## perovskite CaSnO3 (100) on top of BP (110)
r2SCAN+rVV10 with HSE06 band edges results
valence offset (film less substrate): -3.62 eV
conduction offset (film less substrate): -1.36 eV

## BaZnF4 (010) on top of Cs2HgO2 (001)
r2SCAN+rVV10 with HSE06 band edges results
valence offset (film less substrate): -3.45 eV
conduction offset (film less substrate): 0.304 eV

## I4mm BaSrTi2O6(110) [perovskite (100)] on Cmc21 Cs2S3(010)
r2SCAN+rVV10 with HSE06 band edges results
valence offset (film less substrate): -1.63 eV
conduction offset (film less substrate): -0.746 eV

## C2/c Li3TaO4(001) on Pm-3m BaZrO3(100)
r2SCAN+rVV10 results
work of separation: 2.25 J/m²
shortest distance across: 2.04 Å
interface dipole: 0.766 eV

## Ru on Cd2SeTe(110)
DFT (r2SCAN) results
interface energy: 1.69 J/m²

## HfN (100)/cubic LaAlO3 (110) stack
r2SCAN+rVV10 results
shortest distance across: 2.08 Å
interface dipole: -0.818 eV

## FePt (101) deposited on CoF2 (101)
r2SCAN+rVV10 with HSE06 band edges results
remark: this method failed a lab check: a barrier's change between two metals on one substrate
electron barrier: 2.83 eV
hole barrier: 2.14 eV

## Ca3SiO (100)/Si (110) stack
r2SCAN+rVV10 results
work of separation: 1.91 J/m²
shortest distance across: 2.23 Å
interface dipole: -2.77 eV

## PbSb2O6 (11-20) on top of hexagonal MoTe2 (0001)
r2SCAN+rVV10 with HSE06 band edges results
valence offset (film less substrate): -1.91 eV
conduction offset (film less substrate): 0.101 eV

## ScSi (001) deposited on cubic CdSe (110)
r2SCAN+rVV10 with HSE06 band edges results
remark: this method failed a lab check: a barrier's change between two metals on one substrate
electron barrier: -0.377 eV
hole barrier: 1.77 eV

## TiMo5 (space group C2/m), (201) surface
DFT (r2SCAN) results
work function: 3.72 eV

## NaLuS2 (10-14)/CuGaSe2 (110) stack
r2SCAN+rVV10 results
work of separation: 0.508 J/m²
shortest distance across: 2.33 Å
interface dipole: -1.25 eV

## YPt3 (111)/MoSe2 (0001) stack
r2SCAN+rVV10 results
shortest distance across: 2.60 Å
interface dipole: -0.114 eV

## YPtSb (110)/La2TiO5 (001) stack, coincidence cell 2
r2SCAN+rVV10 results
work of separation: 1.27 J/m²
shortest distance across: 2.18 Å
interface dipole: 0.977 eV

## K2O (111) on top of CeO2 (111)
r2SCAN+rVV10 with HSE06 band edges results
valence offset (film less substrate): 2.09 eV
conduction offset (film less substrate): 1.82 eV

## Zr5Ge3 (10-10)/Ag2SO4 (011) stack
r2SCAN+rVV10 results
shortest distance across: 2.19 Å
interface dipole: -0.520 eV